DFT results

- thermal ALD of Ru on Ru(0001) from [RuCl2(CO)3]2, then HCOOH, doses: 10 Pa for 2 s then 100 Pa for 10 s, with 5 s purges: a mean-field microkinetic model on optB88-vdW//rev-vdW-DF2 (worse than guessing on published processes) (remark: this model missed its lab check; the model has no sink for the precursor's carbon, so any that stays limits growth; no sign that the precursor is stable) high-temperature end of the ALD window for a scan from 50 to 400 °C 300 °C
- three-step thermal Rh ALD on Rh(111) (cyclopentadienylbis(ethylene)rhodium(I), then CH3CH2I, then H2), doses: 10 Pa for 2 s then 100 Pa for 10 s then 100 Pa for 10 s, with 5 s purges: a mean-field microkinetic model on optB88-vdW//rev-vdW-DF2 (worse than guessing on published processes) (remark: this model missed its lab check; the model has no sink for the precursor's carbon, so any that stays limits growth; no sign that the precursor is stable) high-temperature end of the ALD window for a scan from 50 to 400 °C 400 °C